Formula & Space group & Method & Refractive index at long wavelengths & Electronic permittivity & Refractive index at 589 nm & Birefringence at long wavelengths & Birefringence at 589 nm & Onset of direct absorption at 1 per μm [eV] \\
\hline
Al2GaSe6Sn & C2/c & r²SCAN+rVV10 shifted to the HSE06 gap & 3.00 & 8.97 & 2.69 & 0.429 & 0.541 & 0.63 \\